{"formula": "SnSiSe4", "case": "two-dimensional (2D) nanosheet", "xc": "LDA", "work function [eV]": 5.70}
{"formula": "Hf2SSe2Te", "case": "two-dimensional (2D) nanosheet", "xc": "PBE", "remark": "doubtful", "work function [eV]": 4.86}
{"formula": "niobium tungsten selenide (NbWSe4)", "case": "two-dimensional (2D) nanosheet", "xc": "PBE", "work function [eV]": 5.34}
{"formula": "TaSnS4", "case": "sheet, +1.5% uniaxial strain in its plane, at right angles to a shortest lattice vector, other dimensions held", "xc": "PBEsol", "work function [eV]": 5.57}
{"formula": "Bi2TeI2", "case": "sheet", "xc": "PBE+D3", "work function [eV]": 4.48}
{"formula": "V2SSe3", "case": "sheet", "xc": "PBEsol", "remark": "doubtful", "work function [eV]": 5.49}
{"formula": "WReS4", "case": "sheet", "xc": "LDA", "work function [eV]": 4.54}
{"formula": "Re2S3Se", "case": "two-dimensional (2D) nanosheet", "xc": "PBEsol+SOC", "remark": "doubtful", "work function [eV]": 4.32}